Sn-doped AlN (P63mc, 1.39% of Al sites substituted, 6.7×10²⁰ cm⁻³), periodic array of neutral dopants, at the undoped r2SCAN lattice, no spin-orbit coupling / TASK on r²SCAN geometries (remark: not checked against measurements; the conduction band edge is ill-defined) / doping-induced shift ΔE of the lowest sublevel of the split CB edge for minority-spin electrons: -1.024 eV / share of the minority-spin CBM spectral weight carried by the lowest split level: 24 % / doping-induced conduction-band-edge shift ΔE_c for the second-lowest split component (minority spin): 0.155 eV / 2nd-lowest E_c sublevel spectral weight (minority spin): 71 %
zirconium-doped 2H-WS2 (P63/mmc) at a doping level of 7.7×10²⁰ atoms/cm³ (4.17% W-site substitution), bulk layered crystal, periodic array of neutral dopants, at the undoped r2SCAN+rVV10 lattice, no spin-orbit coupling / r²SCAN on r²SCAN+rVV10 geometries (remark: not checked against measurements; its carriers just fill a band of the ordered array, and might be free in a random alloy) / conduction band edge shift ΔE_c on doping (lowest split level): -0.031 eV / spectral weight (split conduction band edge, lowest level): 21 % / energy shift on doping of the second-lowest component of the split conduction band minimum: 0.031 eV / spectral weight of the second-lowest level of the split conduction band edge: 35 % / change in energy on doping of the third-lowest component of the split conduction band edge: 0.097 eV / spectral weight of the third-lowest level into which the conduction band edge splits: 38 %
GaSb (F-43m) with S replacing 1.56% of the Sb atoms (2.7×10²⁰ cm⁻³), periodic array of neutral dopants, at the undoped r2SCAN+rVV10 lattice, no spin-orbit coupling / LAK on r²SCAN geometries (remark: not checked against measurements; the conduction band edge is ill-defined) / conduction band edge shift ΔE_c on doping (lowest split level): -0.352 eV / spectral weight (split conduction band edge, lowest level): 37 % / energy shift on doping of the second-lowest component of the split conduction band minimum: 0.057 eV / spectral weight of the second-lowest level of the split conduction band edge: 53 % / change in energy on doping of the third-lowest component of the split conduction band edge: 0.357 eV / spectral weight of the third-lowest level into which the conduction band edge splits: 7 %
heavily Mg-doped GaAlAs2 (P-4m2) with 3.12% substitution on the Ga sublattice (3.4×10²⁰ cm⁻³), ordered alloy, periodic array of neutral dopants, at the undoped r2SCAN lattice, no spin-orbit coupling / TASK on r²SCAN geometries (remark: not checked against measurements) / conduction band edge shift ΔE_c on doping (lowest split level): 0.024 eV / spectral weight (split conduction band edge, lowest level): 50 % / energy shift on doping of the second-lowest component of the split conduction band minimum: 0.073 eV / spectral weight of the second-lowest level of the split conduction band edge: 41 %
cubic BN (F-43m) doped with Se on 3.12% of the N sites (2.7×10²¹ cm⁻³), periodic array of neutral dopants, at the undoped r2SCAN lattice, no spin-orbit coupling / TASK on r²SCAN geometries (remark: not checked against measurements) / conduction band edge shift ΔE_c on doping (lowest split level): -0.574 eV / spectral weight (split conduction band edge, lowest level): 32 % / energy shift on doping of the second-lowest component of the split conduction band minimum: -0.113 eV / spectral weight of the second-lowest level of the split conduction band edge: 66 %
4H-SiC:Ti (P63mc, [Ti] = 3.0×10²¹ cm⁻³, 6.25% of Si sites), periodic array of neutral dopants, site beside 4 C (quasi-cubic), at the undoped r2SCAN lattice, site symmetry 3m, no spin-orbit coupling / LAK on r²SCAN geometries (remark: not checked against measurements; another form is close in energy, and other methods may prefer it) / conduction band edge shift ΔE_c on doping (lowest split level): -0.172 eV / spectral weight (split conduction band edge, lowest level): 46 % / energy shift on doping of the second-lowest component of the split conduction band minimum: -0.094 eV / spectral weight of the second-lowest level of the split conduction band edge: 21 % / change in energy on doping of the third-lowest component of the split conduction band edge: 0.207 eV / spectral weight of the third-lowest level into which the conduction band edge splits: 15 %
Ge_Zn-doped MgZnO2 (Pmc21) at 6.25% site fraction, 1.3×10²¹ Ge/cm³, ordered alloy, periodic array of neutral dopants, at the undoped r2SCAN lattice, site symmetry m, no spin-orbit coupling / HSE06 on r²SCAN geometries (remark: not checked against measurements; another form is close in energy, and other methods may prefer it; the conduction band edge is ill-defined) / conduction band edge shift ΔE_c on doping (lowest split level): -2.044 eV / spectral weight (split conduction band edge, lowest level): 24 % / energy shift on doping of the second-lowest component of the split conduction band minimum: 0.428 eV / spectral weight of the second-lowest level of the split conduction band edge: 73 %
Zn2SnO4 (P4122) containing 7.7×10²⁰ cm⁻³ substitutional Sb on Zn sites (3.12% site fraction), periodic array of neutral dopants, site beside 4 O, at the undoped r2SCAN lattice, site symmetry 2, no spin-orbit coupling / DFT-r2SCAN (remark: not checked against measurements) / conduction band edge shift ΔE_c on doping (lowest split level): -1.330 eV / spectral weight (split conduction band edge, lowest level): 26 % / energy shift on doping of the second-lowest component of the split conduction band minimum: 0.303 eV / spectral weight of the second-lowest level of the split conduction band edge: 72 %